First-principles data

Compound; Symmetry; Case; Functional; Remark; Result
ScRuCo2C; P4/mmm; +2% biaxial strain in the (001) plane; GGA-PBEsol; -; wavenumber of the lowest-lying optical phonon at the Brillouin zone centre (negative if imaginary) 153.2 cm⁻¹
Sc3P2Se; Immm; -; r2SCAN meta-GGA; -; wavenumber of the lowest-lying optical phonon at the Brillouin zone centre (negative if imaginary) 131.3 cm⁻¹
PtCu3; Cmmm; -; EAM (force field); doubtful: it relaxed to a cell whose proportions differ from the given one's by over 8%; wavenumber of the lowest-lying optical phonon at the Brillouin zone centre (negative if imaginary) 84.67 cm⁻¹
PbO2; I4/m; -; HSE06 hybrid DFT; -; wavenumber of the lowest-lying optical phonon at the Brillouin zone centre (negative if imaginary) 50.34 cm⁻¹
YBi3O4Se2; Amm2; +1% biaxial strain in the (001) plane, other dimensions held; r2SCAN meta-GGA; -; "wavenumber of the lowest-lying optical phonon at the Brillouin zone centre (negative if imaginary) 29.05 cm⁻¹; average electronic part of the relative permittivity 9.093; polarization-averaged long-wavelength refractive index 3.015"
PtAg3; Pm-3m; -; HSE12s; -; wavenumber of the lowest-lying optical phonon at the Brillouin zone centre (negative if imaginary) 110.3 cm⁻¹
Ti2V3Pd; R-3m; -; r2SCAN meta-GGA; -; wavenumber of the lowest-lying optical phonon at the Brillouin zone centre (negative if imaginary) 157.2 cm⁻¹
CsRbCd2As2; P4mm; -; GGA-PBEsol; -; "wavenumber of the lowest-lying optical phonon at the Brillouin zone centre (negative if imaginary) 53.24 cm⁻¹; directionally averaged lattice thermal conductivity κL at 300 K 1.673 W/mK; lattice thermal conductivity perpendicular to the c axis at 300 K 2.216 W/mK; average lattice thermal conductivity of the isotopically pure crystal at 300 K 1.677 W/mK"
CsAlSe3; Cc; +1.6% biaxial strain in the (001) plane, other dimensions held; PET-OMAD-S (machine-learned potential); -; wavenumber of the lowest-lying optical phonon at the Brillouin zone centre (negative if imaginary) 24.66 cm⁻¹
NaBeP; P4/nmm; -; GGA-PBEsol; -; "wavenumber of the lowest-lying optical phonon at the Brillouin zone centre (negative if imaginary) 152.3 cm⁻¹; average electronic part of the relative permittivity 7.560; directionally averaged lattice thermal conductivity κL at 300 K 10.32 W/mK; lattice thermal conductivity perpendicular to the c axis at 300 K 13.12 W/mK; κL along the c axis at 300 K 4.713 W/mK; average lattice thermal conductivity of the isotopically pure crystal at 300 K 10.32 W/mK"
Ca4AuCu; I422; -; r2SCAN meta-GGA; -; wavenumber of the lowest-lying optical phonon at the Brillouin zone centre (negative if imaginary) -41.35 cm⁻¹
CaAg2Ge2; I4/mmm; +1% uniaxial strain along [110]; GGA-PBEsol; -; wavenumber of the lowest-lying optical phonon at the Brillouin zone centre (negative if imaginary) 60.25 cm⁻¹
CaFe2SiP; I4mm; -; MACE-MPA-0 (machine-learned potential); -; wavenumber of the lowest-lying optical phonon at the Brillouin zone centre (negative if imaginary) 178.1 cm⁻¹
NaAgCdGeSe4; I-4; +1% uniaxial strain along [100]; r2SCAN meta-GGA; -; wavenumber of the lowest-lying optical phonon at the Brillouin zone centre (negative if imaginary) 28.70 cm⁻¹
EuSb2O4I; P4/mmm; -; r2SCAN meta-GGA; -; wavenumber of the lowest-lying optical phonon at the Brillouin zone centre (negative if imaginary) 51.54 cm⁻¹
Ni4N; Pm-3m; +1.2% biaxial strain in the (001) plane; GGA-PBEsol; -; wavenumber of the lowest-lying optical phonon at the Brillouin zone centre (negative if imaginary) 115.0 cm⁻¹